| formula | symmetry | case | functional | remark | result |
|---|---|---|---|---|---|
| diamond cubic Si | Fd-3m | Se on Si's site next to Se on Si's site, in its lowest form at each charge | DD-r2SCAN | - | (+/0) level relative to the valence band maximum 0.92 eV; rate of change with pressure of ET − EV for the (+1/0) level -10 meV/GPa; rate of change with pressure of EC − ET for the (+1/0) level -7 meV/GPa |
| the reaction SiH3CH3* → SiH2CH3* + H* on Si-terminated Mo3Si(110) precovered with 11.1 C per nm² | - | 1.35 nm² cell | RPBE//rev-vdW-DF2 | the surface itself rearranges; the layer rearranges into a lower form than its reference; an adsorbed state may be short-lived; it may split as it lands; the layer has a lower arrangement that the search missed; counts from the reactant's rearranged layer; may include a further rebuilding of the surface; the reactant is unbound in this method, so this means little | activation barrier relative to the adsorbed reactant 0.64 eV |
| TiN | Fm-3m | P interstitial, most stable site, P takes a site of N and pushes that atom out, P next to 6 Ti and 2 N, host N displaced off the lattice sites | r²SCAN | - | closest P-Ti contact 2.28 Å; closest P-N contact 2.95 Å; P offset from the closest perfect-lattice N position (a vacancy) 0.12 Å |
| the reaction Rh(C2H4)2(Cp)* → Rh(cyclo[CCHCHCHCH])(C2H4)2* + H* on Rh(111) | - | - | harmonic transition-state theory on r2SCAN+rVV10//rev-vdW-DF2 | the same calculation in rev-vdW-DF2 missed its lab check on barriers; an adsorbate's ring lies on the surface, and has nearly left its metal; the slab's lower magnetic state isn't used | base-10 logarithm of the per-site reverse rate constant in s⁻¹ at 300 °C and unit coverages -9.2 |
| isolated slab with 6 metal-atom layers built from bulk antipolar Pbca Hf0.5Zr0.5O2 in the (100) orientation | - | indexed on a 10.0 × 5.2 × 5.1 Å cell, Hf and Zr in alternate planes, with 3 H2O taken up on each face per 27 Å² cell | one-shot HSE06 on r2SCAN+rVV10 orbitals and geometries | the same calculation in r2SCAN+rVV10 missed its lab check; the bare film is only metastable | reaction energy per H2O taken up by the bare film (negative if exothermic) -1.188 eV |
| adsorbate-free Pd(111) | - | C atom (in CO; bonded to O, and to 3 Pd of the surface) of reacted Mo(CO)6 (split into C5MoO5 (on Pd) and CO (on Pd)), coverage 0.95 per nm² | PBEsol ΔSCF on r2SCAN+rVV10 geometries | its lab check passed, but had no case like this; other products may be lower | BE(C 1s) relative to the Fermi edge with single-line experimental calibration 285.75 eV |
| amorphous Ga-Zn oxide (Ga:Zn = 1:2) | - | O atom (bonded to 1 Ga and 3 Zn at 1.92 to 2.06 Å), defect-free, quenched sample 3 | r²SCAN | such values missed their lab check; a learned potential made the glass | ¹⁷O quadrupole coupling constant (C_Q) -1.99 MHz; asymmetry parameter of the nuclear quadrupole interaction 0.29 |
| 4H-SiC | - | substitutional Ga impurity at the Si site next to a Si-on-C antisite, 4H polytype, charge 0, Cs symmetry, local vibrational mode: the 2nd highest of 2, in a phonon gap | RPBE at r2SCAN's lattice | its lab check passed, but had no case like this | ν_harm 649 cm-1 |
| HF-induced splitting of SiH2(GeH3)-GeH3 (SiGe model cluster) at its Si–Ge bond under aqueous conditions | - | 1 further explicit water, etchant at 1 mol/L, associative path | ωB97M-V/SMD//B3LYP-D4 | this method missed its lab check; ωB97M-V's barriers for Ge and SiGe are far above those from measured etch rates | activation free energy at 25 °C (largest rise from the reactants or any earlier minimum) 133.9 kJ mol⁻¹; log10 of the per-bond transition state theory rate in s⁻¹ at 25 °C in 1 M etchant -10.7; log_10 of the per-bond second-order Eyring rate constant (M⁻¹ s⁻¹) at 25 °C in the dilute limit -10.7 |
| C dangling bond with three Si back-bonds and added SH near the SiO2 interface on the polar faces of 4H-SiC | - | 1.0 Å into the 4H-SiC from interface 2, the C face, (000-1), of 4H-SiC against SiO2 | HSE06 | one site in one model; a lower structure may be missing; a nearby site is lower; a lower state of another sort isn't counted; its depth differs with its charge; this method missed its lab check | (+1/0) charge transition level above the VBM of 4H-SiC 0.23 eV |
| aqueous Si-O scission with HF2⁻ as the etching species (SiF3-OSi(OH)3 cluster for SiO2) | - | 2 further explicit waters, etchant at 1 mol/L, associative path | PBE0-D3(BJ)/SMD//B3LYP-D4 | this method missed its lab check | activation free energy at 25 °C (largest rise from the reactants or any earlier minimum) 34.4 kJ mol⁻¹; log10 of the per-bond transition state theory rate in s⁻¹ at 25 °C in 1 M etchant 6.8 |
| rutile TiO2 | P42/mnm | Ga on Ti's site next to a vacancy of O, charge +2, spin 1/2, about C1 symmetry, nucleus: Ti with 6 O at 1.90 to 2.01 Å, 4.44 Å from the atom with the most spin | r2SCAN on HSE06 geometries | in a test radical the isotropic part was over 25% off the all-electron value | ⁴⁷Ti Fermi contact term a_iso -0.89 MHz; ⁴⁷Ti anisotropic hyperfine coupling b (A∥ = a + 2b) -0.18 MHz |
| antipolar Pbca phase of ZrO2 with Sr substituted on 6.25% of the cation sites and 3.12% of the O sites vacant for charge compensation | - | clamped to the polar phase's (001) plane at +2% biaxial strain, in its own lowest orientation, one quasi-random Zr30Sr2O62 cell | HSE06 on r2SCAN+rVV10 geometries | not checked against measurements | HOMO energy relative to the polar Pca2_1 film, anion-aligned -0.11 eV; conduction-band-minimum shift from the polar Pca21 film's value, anion-aligned 0.30 eV |
| amorphous ternary oxide containing gallium and zinc in a mole ratio of 5 to 1 | - | O atom (neighbours Ga at 1.86 Å (which has 4 O), Ga at 1.89 Å (3 O), Ga at 2.15 Å (5 O); 3.18 Å from the defect) at an O vacancy holding one H (charge -1; as H on metal; the missing O was bonded to 3 Ga and 1 Zn; nearest metals Ga at 1.6 Å, Ga at 1.7 Å, Ga at 2.3 Å, Zn at 2.6 Å and Ga at 3.4 Å) | LAK on r2SCAN geometries | such values missed their lab check; a learned potential made the glass; metals trap two of the electrons | ¹⁷O quadrupole coupling constant (C_Q) 3.88 MHz; asymmetry parameter of the nuclear quadrupole interaction 0.88 |
| reaction Si(SiH3)(OH)2-SiH3 + HF (Si-Si cleavage, aqueous, Si cluster model) | - | 6 further explicit waters, etchant at 1 mol/L, associative path | ωB97M-V/SMD//B3LYP-D4 | this method missed its lab check; the change with temperature is unreliable; rough, as its top isn't a saddle | activation free energy at 80 °C (largest rise from the reactants or any earlier minimum) 74.6 kJ mol⁻¹; log10 of the per-bond transition state theory rate in s⁻¹ at 80 °C in 1 M etchant 1.8 |
| amorphous In-Ga-Zn oxide (In:Ga:Zn = 10:1:1) | - | O atom (bonded to 3 In; 3.09 Å from the defect) at an O vacancy holding one H (charge -1; as H on metal; the missing O was bonded to 3 In and 1 Zn; nearest metals In at 2.1 Å, In at 2.1 Å, Zn at 2.2 Å, In at 2.6 Å and Zn at 3.7 Å) | HSE06 on r2SCAN geometries | such values missed their lab check; a learned potential made the glass; it may ionize in a larger cell; metals trap two of the electrons, and in HSE06 such forms are almost never as stable as charge +1 | ¹⁷O quadrupole coupling constant (C_Q) 3.08 MHz |
| Ni2Al3 | P-3m1 | Ir diffusion by exchange with a vacancy, on Ni's site, paired with a vacancy of Ni | optB86b-vdW on r2SCAN geometries | not checked against measurements | binding energy of the solute–vacancy pair (positive values mean binding) 0.08 eV |
| monoclinic ZrO2 | - | substitutional C impurity at the O site next to a substitutional Si impurity at the Zr site, charge -1, spin 1/2, on the O site with 4 Zr at a mean 2.21 Å, about C1 symmetry, nucleus: Zr with 6 O at 2.04 to 2.30 Å and 1 C at 2.38 Å, 2.38 Å from the atom with the most spin | PBEsol on HSE06 geometries | this charge is never the stable one | ⁹¹Zr nuclear quadrupole coupling constant (NQCC) -29.0 MHz; spin density integrated over the atom's Voronoi cell 0.056 electrons |
| sinoite (Si2N2O) | - | substitutional Mn impurity at the Si site, charge -2, spin 5/2, about C1 symmetry, nucleus: Si with 1 O at 1.64 Å and 3 N at 1.64 to 1.75 Å, 3.0 Å from the atom with the most spin | r2SCAN on HSE06 geometries | - | spin density integrated over the atom's Voronoi cell 0.014 electrons |
| one argon atom on suspended monolayer 1H-MoSe2 with a single top-side selenium vacancy | - | - | r2SCAN+rVV10 | bonds of the sheet break open; new bonds form within the sheet | vibrational zero-point correction to the saddle-point energy for permeation, measured from the free gas 0.033 eV |
| near-interface O interstitial at Al2O3 on GaN(0001) | - | 3.8 Å into the amorphous Al2O3 from interface 1, the Ga face, (0001), of GaN against Al2O3, bonded to 2 Al + 1 Ga at charge 0, bonded to 2 Al + 1 Ga at charge -2 | HISS | one site in one model; shallow levels aren't counted; includes a wider rearrangement of the stack; the defect moves or rebonds away from this site | thermodynamically stable charge state for EF at the GaN valence band maximum 0.00 e; q(EF = E_CBM), GaN -2 e |
| Be-doped cubic BN (F-43m) with 1.56% of the B sites substituted (1.3×10²¹ cm⁻³) | - | periodic array of neutral dopants, at the undoped r2SCAN lattice, no spin-orbit coupling | LAK on r2SCAN geometries | not checked against measurements | ΔE_VBM (doped minus undoped, host cores aligned) 0.102 eV; fraction of spectral weight preserved at the valence band edge 93 %; projection of the VBM state onto Be 1.5 %; dopant-induced CB edge shift (host-core reference) 0.058 eV; Bloch character retained by the conduction band edge 99 %; Be character of the CBM 0.6 % |
| interstitial B at the coincidence interface of Al3Sc(111) with N-terminated WC-type TaN(0001) | - | most stable interstitial site, one solute atom per 0.87 nm², matched at 1:4 surface cells, rotated by 0°, TaN strained by -1.6% and -1.6% | r²SCAN | not checked against measurements; an idealized interface, with no sites tried inside the TaN | segregation energy relative to an interstitial site in bulk Al3Sc (negative = favourable) -0.02 eV |
| second transition state in the aqueous cleavage of the Si-N bond of Si(NHSiH3)2(OH)-NHSiH3 (a cluster model of silicon nitride) by HO2⁻ (keeping its O-O bond) | - | 3 further explicit waters, etchant at 1 mol/L, associative path; at this point: H transfer | B3LYP-D4/C-PCM | - | Si-N bond distance (bond to the leaving group) 1.742 Å; modulus of the imaginary frequency ωi 867 cm-1 |